When the (010) surface of orthorhombic Au₃AgSn₂ (Cmcm, orthorhombic) (7.6 Å film) is calculated with HSE12s, the theoretical band gap is 0.00 eV.

We ran HISS on a two-dimensional crystal of tetragonal Hf₃Te₂ (I4/mmm, tetragonal) (2 layers) and found that its theoretical band gap is 0.00 eV.

We ran HSE06 on the (0001) surface of trigonal Pt₂AgTe₃ (P3̄m1, trigonal) (5.2 Å film) and found that its theoretical band gap is 0.80 eV.

We ran HSE12s on the (100) surface of orthorhombic LaAuAl (Imm2, orthorhombic) (4.6 Å film) and found that its theoretical band gap is 0.00 eV.

We ran HSE06 on tetragonal Pd₄CuNiIn₆ (I4/mmm, tetragonal) and found that its theoretical band gap is 0.00 eV.

When the (10-10) surface of Ti2Al (P63/mmc) (15.6 Å film) is calculated with r2SCAN+rVV10, the theoretical band gap is 0.00 eV.

When the (001) surface of orthorhombic SrPd₂Sb (Pnma, orthorhombic) (9.5 Å film) is calculated with r2SCAN, the theoretical band gap is 0.00 eV.

We ran r2SCAN+D3(BJ) on a two-dimensional crystal of trigonal Li₂H₆PtO₆ (P3̄, trigonal) (1 layer) and found that its theoretical band gap is 3.46 eV.

When the (110) surface of Ru4AuAl5 (P4/mmm) (4.3 Å film) is calculated with PBEsol, the theoretical band gap is 0.00 eV.

We ran HISS on the (010) surface of monoclinic FeSeS (P2₁/c, monoclinic) (8.3 Å film) (remark: doubtful: the k-points may have missed a band edge, or a crossing of bands) and found that its theoretical band gap is 2.16 eV.

We ran HSE06 on the (100) surface of monoclinic TiWO₃ (C2/m, monoclinic) (10.4 Å film) and found that its theoretical band gap is 0.00 eV.

When the (0001) surface of hexagonal TaPd₃ (P6₃/mmc, hexagonal) (11.5 Å film) is calculated with r2SCAN, the theoretical band gap is 0.00 eV.